| formula | symmetry | system | theory | remark | result |
|---|---|---|---|---|---|
| Al₄Pt₄Ba | #87 | (100) surface plane, 8.7 Å film | GGA-PBEsol | - | vacuum work function 4.40 eV |
| Pd2AgCuIn | R3m | - | r2SCAN+D3(BJ) | - | density of electronic states g(E) within roughly 0.4 eV on either side of the Fermi level 0.456 states/eV per atom |
| Nb₂Ta₈C₇S | #8 | close pair | r2SCAN meta-GGA | - | length of lattice vector a 14.16 angstrom; lattice parameter b 9.058 angstrom; c 10.01 angstrom; d_min(S–S) 2.905 angstrom |
| FeCo3Ga2 | P4/mmm | - | SCAN+rVV10 | - | magnetization M 0.97 μ_B/atom |
| Mo₂Ti₂N₃ | #139 | - | r2SCAN meta-GGA | - | enthalpy of formation -1.20 eV atom⁻¹ |
| ordered In₀.₅Ga₀.₅P | #166 | (112̄0) surface plane, 8.0 Å film | GGA-PBEsol | - | E_vac − E_CBM 4.12 eV |
| Ga5Ge | Cmmm | (100) surface, 11.7 Å film | vdW-DF3-opt2 | - | calculated energy gap 0.00 eV |
| Ga₃AlTe₂SSe | #8 | - | PET-OMAD-S+D3(BJ) (machine-learned potential) | - | Voigt–Reuss–Hill shear modulus 19.62 GPa; E_VRH 49.36 GPa; highest phonon frequency at q = 0 for the cell used in the calculation 399.0 cm^-1; mixing energy relative to AlGa₃Te₃Se and AlGa₃S₃Se in the P3m1 structure 20.55 meV per atom; Poisson's ratio (Hill) 0.258 |
| Fe2MnSnN | P4/mmm | Cu substituting for Fe, 1 in 12 | vdW-DF2 | doubtful: it includes the strain energy of another functional's geometry | substitution energy E_sub 1.32 eV |
| In₂AuNa₃ | #227 | neutral In self-interstitial (Inᵢ), 24-atom cell | DFT-LDA | - | density of electronic states g(E) within roughly 0.4 eV on either side of the Fermi level 0.338 states/eV per atom |
| YPt2B | P3212 | Ni substituting for Pt, 1 in 18 | DFT-LDA | doubtful: it includes the strain energy of another functional's geometry | substitution energy E_sub 1.04 eV |
| Pb₂Ru | #140 | - | OFR2 | - | enthalpy of formation 0.22 eV atom⁻¹ |
| SnMgP | #129 | - | r2SCAN+SOC | - | density of electronic states g(E) within roughly 0.2 eV on either side of the Fermi level 0.229 states/eV per atom |
| ZrHfSe₃Te | #12 | neutral Zr on the Hf site (ZrHf), 36-atom cell, from the pure elements | GGA-PBEsol | doubtful: it includes the strain energy of another functional's geometry | formation energy -0.03 eV |
| SnRh₆W | #123 | W-site Mo (MoW), 1 in 4 | HSE06 hybrid DFT | - | density of electronic states g(E) within roughly 0.4 eV on either side of the Fermi level 0.409 states/eV per atom |
| VTi₂C | #194 | (112̄0) surface plane, 5.9 Å film | r2SCAN meta-GGA | - | vacuum work function 3.19 eV |
| Sr3Cu4Al2 | C2/m | (110) surface, 8.0 Å film | optB88-vdW | doubtful: it includes the strain energy of another functional's geometry | surface energy σ 1.10 J/m² |
| V₇NbB₈ | #5 | - | r2SCAN meta-GGA | - | enthalpy of formation -0.87 eV atom⁻¹ |
| Bi₂Sb₂S₃Te₃ | #10 | two-dimensional structure, 3 layers | HISS | - | calculated energy gap 0.55 eV |
| Bi₄Sb₂S₂Te₇ | #1 | - | PET-OMat-S+D3(BJ) (machine-learned potential) | - | Voigt–Reuss–Hill shear modulus 17.18 GPa; E_VRH 44.62 GPa; Poisson's ratio (Hill) 0.298 |
| La6ZnBi2 | P-62m | - | PET-OMat-S (machine-learned potential) | - | Voigt–Reuss–Hill shear modulus 11.58 GPa; E_VRH 31.57 GPa; elastic constant C11 49.74 GPa; elastic constant C12 28.54 GPa; elastic constant C13 35.66 GPa; elastic constant C33 45.20 GPa |
| HgCd₄SeTe₄ | #8 | (010) surface plane, 9.1 Å film | GGA-PBEsol | - | surface energy σ 0.23 J/m² |
| GaSc₃O₆ | #36 | Ga-site Cd (CdGa), 1 in 4 | r2SCAN meta-GGA | - | length of lattice vector a 8.297 angstrom; lattice parameter b 10.40 angstrom; c 5.182 angstrom; avg. dopant–NN distance (4 neighbors) 2.111 angstrom; relative change in mean atomic volume 1.260 % |
| Sn6SiGe3 | R3m | - | PET-OMAD-S (machine-learned potential) | - | elastic constant C44 18.43 GPa; highest phonon frequency at q = 0 for the cell used in the calculation 348.7 cm^-1; mixing energy relative to Sn₃Ge₂ and Sn₃Si₂ in the R3m structure -0.374 meV per atom; Poisson's ratio (Hill) 0.301; calculated Vickers hardness (empirical relation) 3.284 GPa; polycrystalline longitudinal elastic wave velocity vl 3.759 km s⁻¹ |